DFT (PBEsol) gives transgranular (lattice) diffusion of Zr in fcc Rh (remark: the same calculation in r2SCAN missed its lab check) an energy of the substitutional Zr above the most stable state of Zr there of 0.00 eV and an energy of the pair of substitutional Zr and a vacancy on Rh sites above the most stable state of Zr there of 1.87 eV. DFT (r2SCAN) predicts that Zr diffusion along the coincidence interface between Cu (111) and the Al-terminated (0001) face of α-Al2O3 (domain-matched at 13:4 surface unit cells, 13.9° twist, Al2O3 carrying strains of -4.2% and -4.2%) (remark: this method missed its lab check; an idealized interface; the cell's two interfaces act on each other across the thin layer) has an energy of the substitutional Zr above the most stable state of Zr there of 0.48 eV and an energy of the pair of substitutional Zr and a vacancy on Cu sites above the most stable state of Zr there of 0.00 eV. RPBE gives Zr diffusion along the coincidence interface of Cu(111) with C-terminated 3C-SiC(-1-1-1) (domain-matched at 13:9 surface unit cells, 13.9° twist, SiC carrying strains of -1.4% and -1.4%) (remark: the same calculation in r2SCAN missed its lab check; an idealized interface) an energy of the substitutional Zr above the most stable state of Zr there of 0.00 eV and an energy of the pair of substitutional Zr and a vacancy on Cu sites above the most stable state of Zr there of 0.08 eV.